## a single Mo adatom on Ag(111) under 3% of biaxial tension
r²SCAN+rVV10 results
d_min(adatom–Ag) at the saddle point of the lowest-energy hopping path: 2.76 Å
Δz from the clean surface's topmost atom, at the saddle point of the hop with the lowest activation energy: 2.16 Å
q_Bader at the saddle point of the easiest hop: 0.35 e
absolute value of the Hirshfeld-projected spin moment on the adatom, easiest-hop TS: 4.65 μB

## one tungsten adatom on a 1×1 commensurate silver overlayer two atomic layers thick on Ru(0001)
r²SCAN+rVV10 results
remark: the added element's arrangement is assumed
d_min(adatom–Ag) at the saddle point of the lowest-energy hopping path: 2.70 Å
Δz from the clean surface's topmost atom, at the saddle point of the hop with the lowest activation energy: 2.16 Å
q_Bader at the saddle point of the easiest hop: 0.30 e
absolute value of the Hirshfeld-projected spin moment on the adatom, easiest-hop TS: 4.19 μB